Simulation summary

amorphous InGaZnO4 of low density (4.75 g/cm³), O atom (bonded to 1 In and 2 Ga at 1.83 to 2.10 Å) (the lower in coupling of 2 such), defect-free, quenched sample 6 | r2SCAN (remark: such values missed their lab check; a learned potential made the glass) | ¹⁷O NMR quadrupolar coupling parameter C_Q: 4.65 MHz | quadrupolar asymmetry parameter η_Q: 0.64